First-principles data

formula, symmetry, case, theory, result, experiment
HP3-silicon disulfide, -, (001) plane strained biaxially by +0.75%, PET-OMat-S (machine-learned potential), softest optical mode frequency at q = 0 (negative if unstable) 106.3 cm-1, -
Ca2ZnN2, No. 139, "ε_[110] = -2.4%, uniaxial", PBE, softest optical mode frequency at q = 0 (negative if unstable) 147.6 cm-1, -
MgCd, No. 227, with the lattice vectors of LiCd, r²SCAN, softest optical mode frequency at q = 0 (negative if unstable) 126.8 cm-1, -
ringwoodite (magnesium orthosilicate), -, -, PBEsol, softest optical mode frequency at q = 0 (negative if unstable) 201.9 cm-1; ε∞ (isotropic average) 3.059; polarization-averaged long-wavelength refractive index 1.749; signed birefringence (nε − nω) 0.000, "Mg2SiO4 (forsterite): refractive index = 1.67 (at 589 nm, single value for birefringent crystal); Mg2SiO4 (forsterite, Pnma): size of the birefringence = 0.035 (at 589 nm)"
wurtzite InSb, P63mc, -, PBEsol, softest optical mode frequency at q = 0 (negative if unstable) 26.86 cm-1, -
PbHgSeTe, No. 156, -, r²SCAN, softest optical mode frequency at q = 0 (negative if unstable) 11.73 cm-1, -
ZrCo2, No. 227, -, r²SCAN, softest optical mode frequency at q = 0 (negative if unstable) 114.0 cm-1, -
Tl2ZnBr4, No. 4, -, PET-OMat-S (machine-learned potential), softest optical mode frequency at q = 0 (negative if unstable) 20.52 cm-1, -
lithium thiophosphate, No. 121, -, r²SCAN, softest optical mode frequency at q = 0 (negative if unstable) 104.1 cm-1, -
wurtzite zinc oxide, -, (0001) plane strained biaxially by -2.4%, PBE, softest optical mode frequency at q = 0 (negative if unstable) 50.85 cm-1, -
wurtzite indium nitride, No. 186, -, LDA, softest optical mode frequency at q = 0 (negative if unstable) 85.23 cm-1, -
Ag2ScAlO4, No. 164, -, revPBE, softest optical mode frequency at q = 0 (negative if unstable) 39.34 cm-1, -
HfCoRuSi2, No. 67, -, PET-OMat-S (machine-learned potential), softest optical mode frequency at q = 0 (negative if unstable) 67.62 cm-1, -
TiCrC2, No. 166, "ε_[0001] = -3.6%, uniaxial", r²SCAN, softest optical mode frequency at q = 0 (negative if unstable) 178.6 cm-1, -
alpha-tungsten trioxide, No. 130, -, r²SCAN, softest optical mode frequency at q = 0 (negative if unstable) -111.0 cm-1, -
D022 TaAl3, I4/mmm, +2% uniaxial strain along [110], EAM (force field), softest optical mode frequency at q = 0 (negative if unstable) 116.8 cm-1, -